Computed values

At the GFN1-xTB (tight binding) level, B4N3P (Amm2) (remark: doubtful: the gap is so narrow that the bands may be inverted) shows a hole eff. mass (directional harmonic avg.) of 0.571 m_e.